{"compound": "C4H9NO4S", "space_group": "Pc", "method": "r2SCAN+rVV10 shifted to the HSE06 gap", "refractive index extrapolated to infinite wavelength": 1.63, "electronic contribution to the dielectric constant": 2.66, "refractive index at a wavelength of 589 nm": 1.65, "optical anisotropy Δn in the long-wavelength limit": 0.108, "Δn at 589 nm": 0.114, "Abbe number V_d": 53}
{"compound": "NbIrSn", "space_group": "F-43m", "method": "r2SCAN meta-GGA", "electron density-of-states effective mass [m_0]": 0.64, "effective density of states at the conduction band edge at 300 K [cm⁻³]": 1.3e+19, "ΔE to next CB [eV]": 0.93, "hole effective mass m_h* [m_0]": 0.70, "valence-band density-of-states effective mass [m_0]": 3.7, "hole effective density of states (Nv) at 300 K [cm⁻³]": 1.8e+20}
{"compound": "La2 Mg5", "space_group": "Ibam", "method": "r2SCAN meta-GGA", "unscreened Drude ħω_p [eV]": 1.87, "lowest bare plasma energy over all polarisations [eV]": 1.78, "energy of the lowest plasmon mode [eV]": 10.49, "localized surface plasmon resonance quality factor −ε_1/ε_2 at 633 nm": 0.44, "solar-weighted absorptance of an optically thick sample [%]": 39, "visible transmittance T_vis at a film thickness of 10 nm [%]": 27}
{"compound": "Hf3InC2 MAX phase", "method": "r2SCAN meta-GGA", "average QTAIM atomic volume of Hf [Å3]": 13.1, "average QTAIM atomic volume of In [Å3]": 27.8, "average QTAIM atomic volume of C [Å3]": 14.1}
{"compound": "Al2 Cu1 Yb1", "space_group": "R-3m", "method": "r2SCAN meta-GGA", "compression modulus [GPa]": 84}
{"compound": "Ag1 Ca1", "space_group": "Pm-3m", "method": "r2SCAN meta-GGA", "optical reflectivity R at 450 nm [%]": 51, "optical reflectivity R at 550 nm [%]": 68, "optical reflectivity R at 633 nm [%]": 70, "optical reflectivity R at 650 nm [%]": 68}
{"compound": "GaOF", "space_group": "P21/c", "method": "r2SCAN meta-GGA", "Ga 4s electron count per atom (filled states)": 0.5, "centre of gravity of the occupied Ga 4s states with respect to the top of the valence band [eV]": -5.59, "Ga 4p electron count per atom (filled states)": 0.7, "centre of gravity of the occupied Ga 4p states with respect to the top of the valence band [eV]": -3.44, "O 2p electron count per atom (filled states)": 5.0, "centre of gravity of the occupied O 2p states with respect to the top of the valence band [eV]": -1.74}
{"compound": "Au6 Pd5 Zr1", "space_group": "Cmmm", "method": "r2SCAN meta-GGA", "formation energy from the elements [eV per atom]": -0.31}
{"compound": "B3 W4", "space_group": "C2/m", "method": "r2SCAN meta-GGA", "shortest B–B bond length [Å]": 1.83, "closest W–B contact distance [Å]": 2.14}
{"compound": "Cl1 In1 K6 Te4", "space_group": "P63mc", "method": "r2SCAN+rVV10", "hull distance [meV atom⁻¹]": 0.0, "cohesive energy [eV per atom]": 2.97, "density [g/cm^3]": 3.39, "E_form (SOC) [eV per atom]": -1.337}
{"compound": "Au2 Bi1 La2", "space_group": "P4/mbm", "method": "r2SCAN+rVV10", "average QTAIM atomic volume of La [Å3]": 22.6, "average QTAIM atomic volume of Au [Å3]": 27.8, "average QTAIM atomic volume of Bi [Å3]": 34.7}
{"compound": "K1 O3 Ti1 Tl1", "space_group": "C2/c", "method": "r2SCAN meta-GGA", "calculated minimum direct energy gap [eV]": 3.33, "calculated band gap including spin-orbit coupling [eV]": 3.01}
{"compound": "Ba1 In1 La1", "space_group": "P4/nmm", "method": "r2SCAN meta-GGA", "compression modulus [GPa]": 23}
{"compound": "Ir3 Si5 Zr2", "space_group": "Ibam", "method": "r2SCAN meta-GGA", "optical dielectric constant (real part, 633 nm)": 12, "absorptive part ε_2 of the complex permittivity for 633 nm light": 19}
{"compound": "C10H32CoN6O16S2", "space_group": "P-1", "method": "r2SCAN+U+rVV10", "C 2p electron count per atom (filled states)": 2.5, "centre of gravity of the occupied C 2p states with respect to the top of the valence band [eV]": -5.53, "O 2p electron count per atom (filled states)": 5.0, "centre of gravity of the occupied O 2p states with respect to the top of the valence band [eV]": -4.06, "S 3p electron count per atom (filled states)": 1.2, "centre of gravity of the occupied S 3p states with respect to the top of the valence band [eV]": -6.76}
{"compound": "As2 Pd8 Sb1", "space_group": "C2/m", "method": "r2SCAN meta-GGA", "plasma energy ħω_p [eV]": 4.21, "root-mean-square Fermi velocity [×10⁵ m/s]": 5.47, "ρ·λ [×10⁻¹⁶ Ω m²]": 15.7, "smallest intraband plasma frequency [eV]": 3.34, "largest intraband plasma frequency [eV]": 4.69, "electrical resistivity times electron mean free path (ρ·λ) for transport along the best axis [×10⁻¹⁶ Ω m²]": 13.1}